Computed values

formula	space group	functional	result
HfCu	Pm3̄m, no. 221	PBEsol	average DOS within approximately ±0.2 eV of the Fermi level 1.431 states/eV per atom; Fermi-surface average of v_F 2.641 10⁵ m/s; E − E(Cm) 40.39 meV/atom
Hf2Ti3N5	R-3m	r²SCAN	average DOS within approximately ±0.2 eV of the Fermi level 0.403 states/eV per atom